With r2SCAN+U+rVV10, we obtain for CsI6NpV (P312) a conduction-band density-of-states effective mass of 21 mₑ, an electron effective density of states (Nc) at 300 K of 2.4e+21 cm⁻³, an energy separation to the next conduction band of the same spin of 0.00 eV, an energy separation to the opposite-spin conduction band minimum of 0.66 eV, a hole effective mass of 6.1 mₑ and a valence band DOS mass of 5.3 mₑ.
With r2SCAN, we obtain for CaAgCuF6 (P-31c) a conduction-band density-of-states effective mass of 6.9 mₑ, an electron effective density of states (Nc) at 300 K of 4.6e+20 cm⁻³, an energy separation to the next conduction band of the same spin of 0.18 eV, a hole effective mass of 3.8 mₑ, a valence band DOS mass of 5.2 mₑ and a VB effective density of states at 300 K of 3e+20 cm⁻³.
With r2SCAN+U, we obtain for Li5VO4F (Cc) a conduction-band density-of-states effective mass of 3.7 mₑ, an electron effective density of states (Nc) at 300 K of 1.8e+20 cm⁻³, an energy separation to the next conduction band of the same spin of 0.00 eV, an energy separation to the opposite-spin conduction band minimum of 0.73 eV, a hole effective mass of 27 mₑ and a valence band DOS mass of 16 mₑ.
Calculations on Li2Se4SnTh (P2/m) with r2SCAN+rVV10 yield a conduction-band density-of-states effective mass of 1.1 mₑ, an electron effective density of states (Nc) at 300 K of 2.9e+19 cm⁻³, an energy separation to the next conduction band of 0.48 eV, a hole effective mass of 0.58 mₑ, a valence band DOS mass of 2.4 mₑ and a VB effective density of states at 300 K of 9.4e+19 cm⁻³.
With r2SCAN, we obtain for NaNpO5Ti (C2/c) a conduction-band density-of-states effective mass of 3.7 mₑ, an electron effective density of states (Nc) at 300 K of 1.8e+20 cm⁻³, an energy separation to the next conduction band of the same spin of 0.11 eV, an energy separation to the opposite-spin conduction band minimum of 0.66 eV, a hole effective mass of 10 mₑ and a valence band DOS mass of 6.9 mₑ.
With r2SCAN, we obtain for BiF7Pb (P21) a conduction-band density-of-states effective mass of 1.3 mₑ, an electron effective density of states (Nc) at 300 K of 3.7e+19 cm⁻³, an energy separation to the next conduction band of 0.39 eV, a hole effective mass of 0.84 mₑ, a valence band DOS mass of 1.1 mₑ and a VB effective density of states at 300 K of 3.1e+19 cm⁻³.
With r2SCAN+rVV10, we obtain for BeGdRbTe3 (Cmcm) a conduction-band density-of-states effective mass of 0.75 mₑ, an electron effective density of states (Nc) at 300 K of 1.6e+19 cm⁻³, an energy separation to the next conduction band of the same spin of 0.12 eV, a hole effective mass of 0.52 mₑ, a valence band DOS mass of 0.98 mₑ and a VB effective density of states at 300 K of 2.4e+19 cm⁻³.
With r2SCAN+rVV10, we obtain for SrMg3Br8 (R-3m) a conduction-band density-of-states effective mass of 0.33 mₑ, an electron effective density of states (Nc) at 300 K of 4.7e+18 cm⁻³, an energy separation to the next conduction band of 0.62 eV, a hole effective mass of 1.5 mₑ, a valence band DOS mass of 2.2 mₑ and a VB effective density of states at 300 K of 8.3e+19 cm⁻³.